Computed values

Formula  System  Method  Remark  Result
the reaction SiFN(CH3)2* → N(CH3)2* + SiF* on Si-terminated C49-TiSi2(021) (axes a < c < b)  -  r2SCAN+rVV10//rev-vdW-DF2  the same calculation in rev-vdW-DF2 missed its lab check  Ea from the adsorbed reactant 0.28 eV
reaction Co(CH3NC(CH3)NCH2)(Me-amd)* → Co(Me-amd)* + CH3NC(CH3)NCH2* on Co(0001)  Me-amd: N,N'-dimethylacetamidinate  optB88-vdW//rev-vdW-DF2  the same calculation in rev-vdW-DF2 missed its lab check  Ea from the adsorbed reactant 0.89 eV
the reaction CH3* → CH2* + H* on Mo(110) precovered with 7.1 CH3 per nm²  1.12 nm² cell  r2SCAN+rVV10//rev-vdW-DF2  the same calculation in rev-vdW-DF2 missed its lab check on clean surfaces' barriers  Ea from the adsorbed reactant 0.62 eV; transition-state destabilisation relative to the clean surface, both energies referenced to the gas (positive = less stable) 0.78 eV
reaction C2H2* → 2 CH* on Al-terminated θ-CuAl2(001)  -  r2SCAN+rVV10//rev-vdW-DF2  the same calculation in rev-vdW-DF2 missed its lab check; the surface itself rearranges  Ea from the adsorbed reactant 1.29 eV; energy of the activated complex relative to the reactant in the gas phase -1.18 eV
the reaction CCCC* → CCC* + C* on Co/Si-terminated CoSi(100)  -  optB88-vdW//rev-vdW-DF2  the same calculation in rev-vdW-DF2 missed its lab check; the surface itself rearranges  Ea from the adsorbed reactant 1.02 eV
the reaction SiClN(C(CH3)(NCH(CH3)2))(CH(CH3)2)* → SiN(C(CH3)(NCH(CH3)2))(CH(CH3)2)* + Cl* on Si-terminated CoSi2(111)  -  rev-vdW-DF2  this method missed its lab check; the saddle is mainly another motion than the bond's breaking  Ea from the adsorbed reactant 0.80 eV
reaction RhCp(CO)* → Rh(CO)* + (Cp)* on Rh(211)  -  optB88-vdW//rev-vdW-DF2  the same calculation in rev-vdW-DF2 missed its lab check; the saddle has no imaginary mode on a rigid slab  Ea from the adsorbed reactant 0.38 eV
elementary step C2H5* + * → CH3* + CH2* on Al-terminated RuAl(100)  -  r2SCAN+rVV10//rev-vdW-DF2  the same calculation in rev-vdW-DF2 missed its lab check  Ea from the adsorbed reactant 2.43 eV
elementary step SiFI2* → SiFI* + I* on the Ru/Si-terminated (110) surface of RuSi in the CsCl structure type  -  RPBE//rev-vdW-DF2  -  Ea from the adsorbed reactant 0.36 eV
reaction Hf(N(CH3)2)(NH2)* → Hf(N(CH3)2)* + NH2* on Hf/N-terminated HfN(100)  -  rev-vdW-DF2  this method missed its lab check; the program warned about an electronic state; the top lies below the separated reactants or products  Ea from the adsorbed reactant 1.38 eV
the reaction WO3* → WO2* + O* on W(110)  -  optB88-vdW//rev-vdW-DF2  the same calculation in rev-vdW-DF2 missed its lab check  Ea from the adsorbed reactant 0.53 eV; energy of the activated complex relative to the reactant in the gas phase -5.49 eV
reaction Ti(N(CH3)2)(Cp)* → Ti(N(CH3)2)* + (Cp)* on Al-terminated γ-TiAl(110)  -  rev-vdW-DF2  this method missed its lab check  Ea from the adsorbed reactant 2.07 eV
C2 dissociation (C2* → 2 C*) on the mixed N/Ti termination of TiN(100)  -  r2SCAN+rVV10//rev-vdW-DF2  the same calculation in rev-vdW-DF2 missed its lab check  Ea from the adsorbed reactant 1.74 eV
RuO(OH)(ads) → RuO2(ads) + H(ads) on the Ru(10-15) surface  -  RPBE//rev-vdW-DF2  -  Ea from the adsorbed reactant 0.85 eV
surface reaction AlHI2_ads → AlHI_ads + I_ads on Al3Sc(111), Al/Sc termination  -  rev-vdW-DF2  this method missed its lab check  Ea from the adsorbed reactant 0.12 eV; energy of the activated complex relative to the reactant in the gas phase -2.11 eV
SiCl3F(ads) → SiCl3(ads) + F(ads) on Si-terminated NbSi2(10-12)  -  rev-vdW-DF2  this method missed its lab check; the saddle is mainly another motion than the bond's breaking  Ea from the adsorbed reactant 0.62 eV; energy of the activated complex relative to the reactant in the gas phase 0.22 eV